| Compound | Case | Theory | Strain energy per atom [meV atom⁻¹] | Uniaxial stress (tension positive) [GPa] |
|---|---|---|---|---|
| double perovskite Ca2TiSiO6 | uniaxially strained by -1.2% along [001] | rigid-ion Morse (force field) | 0.777 | -2.022 |